Q: What does r²SCAN give for orthorhombic ordered LiMg0.4Cd0.4Zn0.2TeBr in Pmn21, No. 31?
A: The net magnetization is 0.00 Bohr magnetons per atom.

Task: estimate the r²SCAN result for orthorhombic LuCoGa in Pnma, No. 62.
Answer: net magnetization 0.00 Bohr magnetons per atom

Q: What does r²SCAN give for cubic CoNi2Zn in Fm-3m, No. 225 (remark: the magnetic order is undecided)?
A: The net magnetization is 0.65 Bohr magnetons per atom.

Task: estimate the r²SCAN result for monoclinic TaWN2 in C2/m, No. 12.
Answer: net magnetization 0.00 Bohr magnetons per atom

Task: estimate the r²SCAN result for Mo3(P2O7)2 in P-1.
Answer: net magnetization 0.00 Bohr magnetons per atom

Task: estimate the r2SCAN+rVV10 result for rhombohedral NaBiTeSe in R3m, No. 160.
Answer: net magnetization 0.00 Bohr magnetons per atom

Q: What does r2SCAN+U give for Li2Ni23O24 in R-3m?
A: The net magnetization is 0.04 Bohr magnetons per atom.

Task: estimate the r²SCAN result for monoclinic Li15FeO7N in Cm, No. 8.
Answer: net magnetization 0.00 Bohr magnetons per atom

Task: estimate the r²SCAN result for PbIr2S4 in Fd-3m.
Answer: net magnetization 0.00 Bohr magnetons per atom

Q: What does HSE06 give for InGaAs2 in F-43m?
A: The net magnetization is 0.00 Bohr magnetons per atom.

Task: estimate the HSE06 result for Li6TeS2 in P-31m.
Answer: net magnetization 0.00 Bohr magnetons per atom

Task: estimate the r²SCAN result for tetragonal CsSc4FeOsTe2 in P4/mmm, No. 123 (remark: the magnetic order is undecided).
Answer: net magnetization 0.05 Bohr magnetons per atom

Q: What does HSE06 give for tetragonal ordered Sr2.5Ca0.5SiO5 in P4/mcc, No. 124?
A: The net magnetization is 0.00 Bohr magnetons per atom.

Q: What does HSE06 give for orthorhombic Be3SeS2 in Cmc21, No. 36?
A: The net magnetization is 0.00 Bohr magnetons per atom.

Q: What does r²SCAN give for triclinic Mg5Nb4O15 in P1, No. 1?
A: The net magnetization is 0.00 Bohr magnetons per atom.

Q: What does r²SCAN give for orthorhombic Tm2Pt in Pnma, No. 62 (remark: 4f moments left out)?
A: The net magnetization is 0.00 Bohr magnetons per atom.

Task: estimate the r2SCANh result for triclinic Ge6Si6TeS23 in P1, No. 1.
Answer: net magnetization 0.00 Bohr magnetons per atom

Task: estimate the r²SCAN result for BC2N in Cm.
Answer: net magnetization 0.00 Bohr magnetons per atom

Q: What does r²SCAN give for rhombohedral Au2Ta21C7S28 in R3, No. 146?
A: The net magnetization is 0.00 Bohr magnetons per atom.

Q: What does r²SCAN give for BaLaPd2 in Pmn21?
A: The net magnetization is 0.00 Bohr magnetons per atom.

Task: estimate the r²SCAN result for tetragonal CsHf10CoZn3Bi4 in P4mm, No. 99.
Answer: net magnetization 0.00 Bohr magnetons per atom

Task: estimate the r2SCAN+U result for monoclinic ordered Ba0.25Sr2.75Fe2O6 in Cm, No. 8.
Answer: net magnetization 0.00 Bohr magnetons per atom

Q: What does r²SCAN give for tetragonal K2PdSnSe4 in I4/mcm, No. 140?
A: The net magnetization is 0.00 Bohr magnetons per atom.

Q: What does r²SCAN give for tetragonal CaNi4Zn8 in I4/mmm, No. 139?
A: The net magnetization is 0.00 Bohr magnetons per atom.